Mg₆AuGa₅ in Cmmm, 197Au Mössbauer parameters; r²SCAN; Au quadrupole splitting 0.20 mm/s
Zr₈FeRh₃ in C222; r2SCAN with spin–orbit coupling; magnetocrystalline anisotropy K 0.039 MJ/m³; magnetocrystalline energy 0.058 meV per magnetic atom
Ba8RhAu2Ga in Cmmm, 197Au Mössbauer spectrum; r²SCAN; Au quadrupole splitting -0.57 mm/s; EFG V_zz (Au) -5.03 ×10²¹ V/m²; η of the EFG at Au 0.67
D022 VPd₃ in I4/mmm; r²SCAN; one-dimensional rms displacement of V atoms at 298 K 0.077 Å; one-dimensional rms displacement of Pd atoms at 298 K 0.078 Å
ordered ZnSnAs₁.₅P₀.₅ in C2; r2SCAN+rVV10; r.m.s. amplitude of vibration of arsenic parallel to the a axis at 298 K 0.093 Å; r.m.s. amplitude of vibration of arsenic parallel to the b axis at 298 K 0.093 Å; rms displacement of As along c at 298 K 0.093 Å; r.m.s. amplitude of vibration of phosphorus parallel to the a axis at 298 K 0.091 Å; r.m.s. amplitude of vibration of phosphorus parallel to the b axis at 298 K 0.092 Å; rms displacement of P along c at 298 K 0.093 Å
Sm₂SCl₄ in C2/c; r²SCAN; m*_pol (electron) 5.4 m0
Hf4Cr2In5 in P2/m; r2SCAN with spin–orbit coupling; chromium orbital moment m_orb for the [1 0 0.20] spin direction -0.077 μB; chromium orbital moment m_orb for the [−0.21 0 1] spin direction -0.066 μB
Na2SeO4 in Fddd, at 300 K; r²SCAN; 4ph percentage of the scattering rate of heat-carrying modes 16
RbAu₂In₂ in C2/m; r²SCAN; EFG V_zz (Au) 27.1 ×10²¹ V/m²; η of the EFG at Au 0.05
Co2Ti3W(PO4)6 in R3; r2SCAN+U shifted to the HSE06 gap; α_dir(589 nm) 3.7 per μm
rhombohedral Th₂Co₁₇; r2SCAN with spin–orbit coupling; thorium orbital moment m_orb for S ∥ c -0.057 μB; orbital moment per Th atom (M ∥ a) -0.065 μB
SmZn in Pm-3m; r²SCAN; ΔE_f -0.4 eV per atom